Simulation summary

Ti2Te2O5F5 (P21/m) | r2SCAN+U+rVV10 | hole mass within layers 5.7 m_e | hole density of states mass 6.0 m_e | effective density of valence states at 300 K 3.7e+20 per cm³ | distance to the next valence band of its spin 0.00 eV | distance to the valence top of the other spin 2.27 eV